1. Ca3Ga2O6 (I4/mmm), neutral vacancy on the gallium sublattice: r2SCAN change of the net moment by a vacancy 1 μB
2. Ag4Ge4Sr3 (Immm), neutral vacancy on the strontium sublattice: r2SCAN change of the net moment by a vacancy 0.00 μB